## Ruddlesden-Popper Sr3Fe2O6, (101) slab, 7.5 Å thick film
HSE06 results
remark: not the ground state
largest local spin magnetic moment μ_spin: 3.986 Bohr magnetons

## BiInMn2O6 in R3, Co substituting for Mn (site 1 of 2), 1 in 8
r²SCAN results
largest local spin magnetic moment μ_spin: 3.834 Bohr magnetons

## inverse trirutile Cr2WO6
r2SCAN-L results
remark: not the ground state
largest local spin magnetic moment μ_spin: 2.755 Bohr magnetons
measured: ordered moment = 2.14 μB (for Cr, 4.2 K)

## Ba4Cu4Co2O4SeS3 in Amm2
HSE06 results
largest local spin magnetic moment μ_spin: 2.607 Bohr magnetons